Formula; System; Method; Remark; log10 of the unblocked reaction probability per gas-surface encounter at 300 °C (no blocking by the layer)
decomposition HCOOH* → HCO* + OH* at 2.4 (Cp) nm⁻² precoverage on Mo(321); lateral cell area: 1.67 nm²; harmonic transition-state theory on rev-vdW-DF2; "this method missed its lab check on clean surfaces' barriers; the layer has a lower arrangement that the search missed; any barrier to entering the layer is left out"; 0.0